formula  symmetry  system  theory  remark  result
BeGa2SiN4  I-42m  -  DFT (PBEsol)  -  static dielectric constant 10
tetragonal FeIr<sub>8</sub>  I4/mmm  -  DFT (PBEsol)  -  density of states within about 0.2 eV of the Fermi level 0.928 states/eV per atom; spin polarisation near the Fermi level 7.95 %; largest spin moment on one atom 2.059 μB
monoclinic Hf<sub>2</sub>Ti<sub>2</sub>C<sub>3</sub>  C2/m  -  WC  doubtful: it includes the strain energy of another functional's geometry  formation energy -0.9 eV per atom
NaCuSe  Cmme  +2% biaxial strain in the (001) plane, other dimensions held  DFT (PBEsol)  -  mean distance to the nearest neighbour 2.501 Å; shortest distance from Cu to its first shell of neighbours 2.259 Å; longest distance from Cu to its first shell of neighbours 2.259 Å
monoclinic C<sub>13</sub>H<sub>10</sub>N<sub>4</sub>O<sub>5</sub>  C2  +3% biaxial strain parallel to (010)  rVV10  -  energy relative to the unstrained cell 1.637 meV/atom; mean in-plane stress, positive in tension 0.834 GPa
monoclinic Ir<sub>2</sub>Ga<sub>5</sub>  C2/c  -  r²SCAN+SOC  -  computed band gap 0.0 eV
SnSiC4N8  P-43m  -  DFT (PBEsol)  -  volume 24 Å³ per atom
Zn3InAlSe6  R3  +3% biaxial strain in the (0001) plane, other dimensions held  DFT-LDA  -  electron effective mass 0.11 electron masses
monoclinic Zn<sub>4</sub>PbGeO<sub>8</sub>  C2/m  -  DFT (PBEsol)  -  electron effective mass 0.20 electron masses
tetragonal ScRhAuSn  I-4m2  -  PET-OMat-S (machine-learned potential)  -  lowest optical phonon at the zone centre (negative if imaginary) 64.16 cm⁻¹
anti-Ruddlesden–Popper Ca<sub>4</sub>As<sub>2</sub>O  -  +1.5% biaxial strain parallel to (100)  r2SCAN meta-GGA  -  electron effective mass 0.30 electron masses
MgZn2S3  C2221  -  HSE06@PBE  -  computed band gap 3.7 eV
Pb3MgS4  P4/mmm  +1% biaxial strain in the (001) plane  HLE16  -  electron effective mass 0.26 electron masses
W2FePt9  P4/mmm  -  PET-OMat-S (machine-learned potential)  -  shear modulus (Hill average) 87.51 GPa; Young's modulus (Hill average) 233.9 GPa; elastic constant C11 329.7 GPa; elastic constant C12 193.0 GPa; elastic constant C13 197.5 GPa; elastic constant C33 313.2 GPa
tetragonal Rb<sub>2</sub>FeBr<sub>5</sub>  I4mm  -  HSE06 hybrid DFT  not the ground state  magnetic moment 0.6 μB per atom
BaSr3Au4Pb4  C2/m  -  r2SCAN meta-GGA  -  density of states within about 0.4 eV of the Fermi level 0.522 states/eV per atom
hexagonal PtNi<sub>3</sub>Si<sub>2</sub>  P-6m2  P = 4.5 GPa  WC  -  computed band gap 0.0 eV
monoclinic Ba<sub>2</sub>LaTaO<sub>6</sub>  P2<sub>1</sub>/c  +4.5% [001]/[010] shear strain  r2SCAN meta-GGA  -  mean distance to the nearest neighbour 2.182 Å; shortest distance from Ta to its first shell of neighbours 1.995 Å; longest distance from Ta to its first shell of neighbours 2.018 Å
monoclinic La<sub>2</sub>Ir<sub>5</sub>PtCd  Cm  -  r2SCAN meta-GGA  -  lattice constant a 9.783 Å; lattice constant b 5.634 Å; lattice constant c 6.368 Å; density 14.64 g/cm³; mean distance to the nearest neighbour 2.705 Å; β of the conventional cell 91.18 °
orthorhombic Rb<sub>2</sub>CuAgHfTe<sub>4</sub>  C222  P = 1 GPa  HSE06 hybrid DFT  -  volume 33 Å³ per atom
monoclinic Hf<sub>3</sub>PtS<sub>2</sub>Se<sub>6</sub>  P2/m  under uniaxial strain of -0.5% in the [010] direction  PET-OMat-S+D3(BJ) (machine-learned potential)  -  volume 23 Å³ per atom
Co5Mo3  P4/mmm  -  EAM (force field)  not the ground state; doubtful: it relaxed to a cell whose proportions differ from the given one's by over 8%  elastic constant C44 100.6 GPa; Poisson's ratio (Hill average) 0.333
monoclinic Hf<sub>2</sub>TeOH<sub>2</sub>Br<sub>2</sub>  Pm  -  DD-RSH-CAM  -  onset of strong absorption (10 per μm) 2.922 eV; reflectance at 589 nm 21.58 %; refractive index at 589 nm 2.735; extinction coefficient at 589 nm 0.003; refractive index at 193 nm 2.402; extinction coefficient at 193 nm 1.689
cubic MgZrCo<sub>2</sub>  Fm-3m  +4.5% biaxial strain in (110), no Poisson relaxation  r2SCAN meta-GGA  doubtful  energy relative to the unstrained cell 54.15 meV/atom
orthorhombic Pd<sub>3</sub>Ge  Pmmn  -  DFT (PBEsol)  -  reflectance at 589 nm 57.55 %; refractive index at 589 nm 2.550; extinction coefficient at 589 nm 3.380; refractive index at 193 nm 1.655; extinction coefficient at 193 nm 1.838
La2PdZnO6  R-3  -  DFT (PBEsol)  -  volume 12 Å³ per atom
tetragonal CrPd<sub>2</sub>Ag  P4/mmm  P = 16 GPa  PBEsol+SOC  -  magnetic moment 0.8 μB per atom
tetragonal Sr<sub>4</sub>WSnO<sub>8</sub>  P4/mmm  under uniaxial strain of +3% in the [100] direction  r2SCAN meta-GGA  -  volume 15 Å³ per atom
orthorhombic Cu<sub>2</sub>InSn  Pmc2<sub>1</sub>  -  r2SCAN meta-GGA  -  density 8.424 g/cm³; mean distance to the nearest neighbour 2.604 Å; lattice constant a 4.107 Å; lattice constant b 5.241 Å; lattice constant c 6.606 Å; shortest distance from Sn to another atom 2.699 Å
TlNiRhCl6  P-31m  -  rev-vdW-DF2  -  volume 26 Å³ per atom
In3Al2P3Sb2  Imm2  -0.5% uniaxial strain along [100]  HSE06 hybrid DFT  -  computed band gap 1.2 eV
InFeIr2  Fm-3m  -  SOGGA  -  volume 15 Å³ per atom